Computed values

[HSE] CoAl (P213): calculated direct gap Eg,dir = 0.591 eV
[SCAN] L12 Al3Y (Pm-3m): near-Fermi-level density of states (DOS, window half-width ≈ 0.2 eV) = 0.292 states/eV per atom, average electron speed at the Fermi level = 8.352 10⁵ m/s
[vdW-DF3-opt1] Sr2ScAuO6 (Fm-3m): compression modulus = 157 GPa
[rVV10] CsH2I (Pmmn): lowest q = 0 optical phonon frequency ν_opt (minus sign if imaginary) = -185.1 cm-1
[SevenNet-0 (machine-learned potential)] ScPd4Au (F-43m): E_form = -0.5 eV/atom
[r²SCAN] Li9NTe3 (Pm-3m): E_form = -1.0 eV/atom
[rVV10] BiSbSTe2 (C2/m): E_form = -0.2 eV/atom
[HSE12s] CaSrSb (I4/mmm): calculated E_gap = 0.0 eV
[OFR2] TiCu2Ga (P4/mmm): near-Fermi-level density of states (DOS, window half-width ≈ 0.2 eV) = 0.943 states/eV per atom, average electron speed at the Fermi level = 3.260 10⁵ m/s
[GGA-PBEsol] ordered Rb0.5Li0.5Br (Immm), +1.5% uniaxial strain along [100] (remark: without LO-TO splitting): ω_max(Γ) = 368 cm-1
[WC] VCu (Pmma): near-Fermi-level density of states (DOS, window half-width ≈ 0.2 eV) = 0.762 states/eV per atom, average electron speed at the Fermi level = 3.504 10⁵ m/s
[PET-OMat-S (machine-learned potential)] Pt2CuGa (Fmmm): mean atomic volume = 14 A^3/atom
[PET-OMat-S (machine-learned potential)] V2Pb (I4/mmm): Voigt–Reuss–Hill shear modulus = 59.43 GPa, E_Hill = 151.6 GPa, elastic constant C11 = 194.9 GPa, elastic constant C12 = 97.43 GPa, elastic constant C13 = 67.75 GPa, elastic constant C33 = 164.6 GPa
[GGA-PBEsol] YTl2BiSeS3 (Pm): compression modulus = 47 GPa
[GGA-PBEsol] layered LiNbO2, +1% biaxial strain in the (10-10) plane (remark: without LO-TO splitting): ω_max(Γ) = 696 cm-1
[r²SCAN] ordered CaSe0.25Te0.75 (Cmmm): lowest q = 0 optical phonon frequency ν_opt (minus sign if imaginary) = 63.22 cm-1, average high-frequency dielectric constant = 5.723, directionally averaged long-wavelength refractive index = 2.392
[r²SCAN] Ta2WTi3 (Amm2): E_form = 0.0 eV/atom
[GGA-PBEsol] Ba4ZnCuO6 (C2/m): E_form = -2.1 eV/atom
[PET-OMAD-S (machine-learned potential)] Cd3Pt4Li (I4/mmm), on the lattice of Cd3Pt4In: lowest q = 0 optical phonon frequency ν_opt (minus sign if imaginary) = 61.09 cm-1
[PET-MAD-S 1.6 (machine-learned potential)] WNb6Pd (I4/mmm) (remark: without LO-TO splitting): ω_max(Γ) = 213 cm-1
[r²SCAN] SrGa4O7 (C2/c), +0.75% uniaxial strain along [010] (remark: without LO-TO splitting): ω_max(Γ) = 825 cm-1
[HSE] RuNiGaSi (Pmmm), on the lattice of RuNiGaAl: net magnetization = 0.2 μB per atom
[MACE-MPA-0 (machine-learned potential)] K2YO6I (Fm-3m): mean atomic volume = 15 A^3/atom
[PET-OMAD-S (machine-learned potential)] defect chalcopyrite ZnGa2Se4: mean atomic volume = 24 A^3/atom